Calculated properties

scalar-relativistic Hartree-Fock run on an isolated pair of neutral Zr and Hg atoms, lowest electronic state found, head-on collision, by centre-of-mass energy (remark: not checked against measurements) finished: distance of closest approach at 1 eV = 2.510 Å, distance of closest approach at 3 eV = 2.221 Å, distance of closest approach at 10 eV = 1.875 Å, distance of closest approach at 30 eV = 1.553 Å, distance of closest approach at 100 eV = 1.233 Å, distance of closest approach at 300 eV = 0.978 Å
scalar-relativistic r2SCAN run on an isolated pair of neutral Mg and Te atoms, lowest electronic state found, head-on collision, by centre-of-mass energy (remark: not checked against measurements) finished: distance of closest approach at 1000 eV = 0.531 Å
scalar-relativistic r2SCAN run on carbon–arsenic neutral-atom pair in isolation, lowest state found, impact parameter b = 0, vs. Ecm (remark: not checked against measurements) finished: distance of closest approach at 1000 eV = 0.3709 Å, distance of closest approach at 3000 eV = 0.2262 Å
scalar-relativistic Hartree-Fock run on iron–iridium neutral-atom pair in isolation, lowest state found, impact parameter b = 0, vs. Ecm (remark: not checked against measurements; lacks spin-orbit coupling, which matters here) finished: distance of closest approach at 3 eV = 1.912 Å, distance of closest approach at 10 eV = 1.630 Å, distance of closest approach at 30 eV = 1.348 Å, distance of closest approach at 100 eV = 1.075 Å
scalar-relativistic PBE0 run on boron–cesium neutral-atom pair in isolation, lowest state found, impact parameter b = 0, vs. Ecm (remark: not checked against measurements; the basis may hold a barely bound electron too tightly) finished: distance of closest approach at 1000 eV = 0.4155 Å
scalar-relativistic LDA run on an isolated pair of neutral Ar and Pd atoms, lowest electronic state found, head-on collision, by centre-of-mass energy (remark: not checked against measurements) finished: distance of closest approach at 1 eV = 1.857 Å, distance of closest approach at 3 eV = 1.721 Å, distance of closest approach at 10 eV = 1.517 Å, distance of closest approach at 30 eV = 1.289 Å, distance of closest approach at 100 eV = 1.022 Å, distance of closest approach at 300 eV = 0.801 Å
scalar-relativistic r2SCAN run on zinc–niobium neutral-atom pair in isolation, lowest state found, impact parameter b = 0, vs. Ecm (remark: not checked against measurements) finished: distance of closest approach at 1000 eV = 0.608 Å, distance of closest approach at 3000 eV = 0.4299 Å
scalar-relativistic MP2 run on an isolated pair of neutral Si and Ni atoms, lowest electronic state found, head-on collision, by centre-of-mass energy (remark: not checked against measurements; far from CCSD(T), as second order isn't enough) finished: distance of closest approach at 1 eV = 1.439 Å, distance of closest approach at 3 eV = 1.393 Å, distance of closest approach at 10 eV = 1.276 Å
scalar-relativistic LDA run on germanium–yttrium neutral-atom pair in isolation, lowest state found, impact parameter b = 0, vs. Ecm (remark: not checked against measurements) finished: distance of closest approach at 1 eV = 1.870 Å, distance of closest approach at 3 eV = 1.781 Å, distance of closest approach at 10 eV = 1.597 Å, distance of closest approach at 30 eV = 1.369 Å, distance of closest approach at 100 eV = 1.090 Å, distance of closest approach at 300 eV = 0.837 Å
scalar-relativistic PBE0 run on an isolated pair of neutral He and Ti atoms, lowest electronic state found, head-on collision, by centre-of-mass energy (remark: not checked against measurements) finished: distance of closest approach at 1 eV = 1.575 Å, distance of closest approach at 3 eV = 1.337 Å, distance of closest approach at 10 eV = 1.070 Å, distance of closest approach at 30 eV = 0.812 Å, distance of closest approach at 100 eV = 0.547 Å, distance of closest approach at 300 eV = 0.3666 Å
scalar-relativistic ωB97M-V run on chromium–technetium neutral-atom pair in isolation, lowest state found, impact parameter b = 0, vs. Ecm (remark: not checked against measurements) finished: distance of closest approach at 1000 eV = 0.592 Å, distance of closest approach at 3000 eV = 0.4104 Å
scalar-relativistic Hartree-Fock run on iridium–thallium neutral-atom pair in isolation, lowest state found, impact parameter b = 0, vs. Ecm (remark: not checked against measurements) finished: distance of closest approach at 300 eV = 1.044 Å, distance of closest approach at 1000 eV = 0.793 Å, distance of closest approach at 3000 eV = 0.597 Å
scalar-relativistic Hartree-Fock run on free pair of neutral indium atoms, lowest state found, impact parameter b = 0, vs. Ecm (remark: not checked against measurements) finished: distance of closest approach at 1000 eV = 0.723 Å, distance of closest approach at 3000 eV = 0.522 Å
scalar-relativistic CCSD(T) run on phosphorus–chromium neutral-atom pair in isolation, lowest state found, impact parameter b = 0, vs. Ecm (remark: not checked against measurements) finished: distance of closest approach at 3000 eV = 0.2986 Å
scalar-relativistic LDA run on beryllium–germanium neutral-atom pair in isolation, lowest state found, impact parameter b = 0, vs. Ecm (remark: not checked against measurements) finished: distance of closest approach at 1 eV = 1.563 Å, distance of closest approach at 3 eV = 1.461 Å, distance of closest approach at 10 eV = 1.239 Å, distance of closest approach at 30 eV = 0.962 Å, distance of closest approach at 100 eV = 0.694 Å, distance of closest approach at 300 eV = 0.4966 Å
scalar-relativistic CCSD(T) run on oxygen–indium neutral-atom pair in isolation, lowest state found, impact parameter b = 0, vs. Ecm (remark: not checked against measurements) finished: distance of closest approach at 1 eV = 1.486 Å, distance of closest approach at 3 eV = 1.431 Å, distance of closest approach at 10 eV = 1.309 Å, distance of closest approach at 30 eV = 1.137 Å, distance of closest approach at 100 eV = 0.893 Å, distance of closest approach at 300 eV = 0.672 Å